DFT results

With binary-encounter-Bethe (BEB) theory on Hartree-Fock orbitals with an ωB97M-V threshold, we obtain for gaseous Ta(NtBu)(NEtMe)3 (name: (tert-butylimido)tris(ethylmethylamido)tantalum (TBTEMT)) (remark: not checked against measurements; Hartree-Fock's electronic state may differ from DFT's) a ⟨σ_ion v⟩ for Maxwellian electrons at kT_e = 2 eV of 1.4e-15 m³/s, a ⟨σ_ion v⟩ for Maxwellian electrons at kT_e = 3 eV of 9.6e-15 m³/s, a ⟨σ_ion v⟩ for Maxwellian electrons at kT_e = 5 eV of 6e-14 m³/s and a ⟨σ_ion v⟩ for Maxwellian electrons at kT_e = 10 eV of 3.2e-13 m³/s.